Computed values

Q: What does HSE12s+SOC give for triclinic W8NbMo in P-1 ((001) biaxial strain, ε = -4.5%)?
A: The density of states within about 0.2 eV of the Fermi level is 0.341 states/eV per atom, the energy relative to the unstrained cell is 123.2 meV/atom and the mean in-plane stress, positive in tension is -28.36 GPa.

Task: estimate the HSE06 result for B1 zirconium mononitride ((111) biaxial strain, ε = -1.5%).
Answer: density of states within about 0.2 eV of the Fermi level 0.278 states/eV per atom and mean Fermi velocity 11.66 10⁵ m/s

Q: What does PBEsol give for FeAsSiO in P4mm (remark: not the ground state)?
A: The density of states within about 0.2 eV of the Fermi level is 0.678 states/eV per atom.

Q: What does r²SCAN give for rhombohedral SrPd2Ga in R-3m?
A: The density of states within about 0.2 eV of the Fermi level is 0.434 states/eV per atom, the mean Fermi velocity is 6.669 10⁵ m/s, the Drude plasma energy (mean over directions) is 5.906 eV, the Drude plasma energy (in the basal plane) is 6.946 eV, the Drude plasma energy (along c) is 2.852 eV and the resistivity times mean free path, ρλ (mean over directions) is 12.07 10⁻¹⁶ Ω m².

Q: What does HSE06 give for hexagonal Pt3Cd in P-6m2?
A: The density of states within about 0.2 eV of the Fermi level is 0.800 states/eV per atom and the mean Fermi velocity is 5.018 10⁵ m/s.

Task: estimate the WC result for tetragonal SrYAl4 in I-4m2.
Answer: density of states within about 0.2 eV of the Fermi level 0.656 states/eV per atom

Task: estimate the LDA result for Nb4AlC2As in P-6m2.
Answer: density of states within about 0.2 eV of the Fermi level 0.379 states/eV per atom

Task: estimate the HSE06 result for tetragonal Zr4NiCo in I422.
Answer: density of states within about 0.2 eV of the Fermi level 0.790 states/eV per atom

Q: What does rVV10 give for CdPtSn2O6 in Cmmm (-1.5% uniaxial strain along [001])?
A: The density of states within about 0.2 eV of the Fermi level is 0.076 states/eV per atom.

Q: What does r²SCAN give for TaMo3 in Immm?
A: The density of states within about 0.2 eV of the Fermi level is 0.438 states/eV per atom and the mean Fermi velocity is 7.613 10⁵ m/s.

Q: What does HSE06 give for HfV2Si6 in C222?
A: The density of states within about 0.2 eV of the Fermi level is 0.218 states/eV per atom.

Task: estimate the PBEsol result for orthorhombic TiMo2Sn in Ama2.
Answer: density of states within about 0.2 eV of the Fermi level 0.572 states/eV per atom, shear modulus (Hill average) 90.37 GPa, Young's modulus (Hill average) 235.3 GPa, Poisson's ratio (Hill average) 0.302, longitudinal speed of sound in a polycrystal 5.917 km/s and transverse speed of sound in a polycrystal 3.151 km/s

Q: What does PBEsol give for Ra2LaMoO6 in Fm-3m (-1.5% biaxial strain in the (001) plane, other dimensions held)?
A: The density of states within about 0.2 eV of the Fermi level is 0.357 states/eV per atom, the energy relative to the unstrained cell is 7.927 meV/atom and the mean in-plane stress, positive in tension is -5.509 GPa.

Task: estimate the PBEsol result for orthorhombic Ti2TaGe6 in C222.
Answer: density of states within about 0.2 eV of the Fermi level 0.337 states/eV per atom, shear modulus (Hill average) 110.2 GPa, Young's modulus (Hill average) 262.6 GPa, Poisson's ratio (Hill average) 0.191, longitudinal speed of sound in a polycrystal 5.843 km/s and transverse speed of sound in a polycrystal 3.611 km/s

Task: estimate the MS0 result for hexagonal YCu2Ga3 in P6/mmm.
Answer: density of states within about 0.2 eV of the Fermi level 0.263 states/eV per atom

Q: What does HSE06 give for Ta4NiAl in I422 (on the lattice of Zr4NiAl)?
A: The density of states within about 0.2 eV of the Fermi level is 0.668 states/eV per atom.